r²SCAN run on rock-salt strontia, T = 300 K finished: cubic forces at classical thermal displacements percent of harmonic = 16, four phonon percent of heat carrying phonons scattering = 12, tunnelling percent of conductivity = 1
r²SCAN run on BaSrSi [No. 62], T = 600 K finished: cubic forces at classical thermal displacements percent of harmonic = 28, four phonon percent of heat carrying phonons scattering = 22, tunnelling percent of conductivity = 21
r²SCAN+rVV10 run on bismuth diselenide [No. 12], T = 600 K finished: cubic forces at classical thermal displacements percent of harmonic = 28, four phonon percent of heat carrying phonons scattering = 16, tunnelling percent of conductivity = 16
r²SCAN run on zinc sulphide [No. 156], T = 600 K finished: cubic forces at classical thermal displacements percent of harmonic = 28, four phonon percent of heat carrying phonons scattering = 30, tunnelling percent of conductivity = 4
r²SCAN run on CuZn2MnS4 [No. 121], T = 300 K finished: cubic forces at classical thermal displacements percent of harmonic = 24, four phonon percent of heat carrying phonons scattering = 23, tunnelling percent of conductivity = 1
r²SCAN+rVV10 run on AlPSe [No. 12], T = 300 K finished: cubic forces at classical thermal displacements percent of harmonic = 16, four phonon percent of heat carrying phonons scattering = 9, tunnelling percent of conductivity = 0.00
r²SCAN run on Cu2FeSiS4 [No. 121], T = 600 K finished: cubic forces at classical thermal displacements percent of harmonic = 28, four phonon percent of heat carrying phonons scattering = 24, tunnelling percent of conductivity = 6
r²SCAN run on Nb2O3 [C2/c], at 300 K finished: cubic forces at classical thermal displacements percent of harmonic = 13, four phonon percent of heat carrying phonons scattering = 1, tunnelling percent of conductivity = 1
r²SCAN run on ZrMo2O8 [C2/c], at 300 K finished: cubic forces at classical thermal displacements percent of harmonic = 14, four phonon percent of heat carrying phonons scattering = 22, tunnelling percent of conductivity = 21
r²SCAN+rVV10 run on orthorhombic silicon diarsenide [No. 55], T = 300 K finished: cubic forces at classical thermal displacements percent of harmonic = 14, four phonon percent of heat carrying phonons scattering = 7, tunnelling percent of conductivity = 0.00
r²SCAN+rVV10 run on Ba4SiP4 [No. 218], T = 600 K finished: cubic forces at classical thermal displacements percent of harmonic = 29, four phonon percent of heat carrying phonons scattering = 10, tunnelling percent of conductivity = 23
r²SCAN run on MgMnIn4S8 [No. 160], T = 300 K finished: cubic forces at classical thermal displacements percent of harmonic = 19, four phonon percent of heat carrying phonons scattering = 8, tunnelling percent of conductivity = 5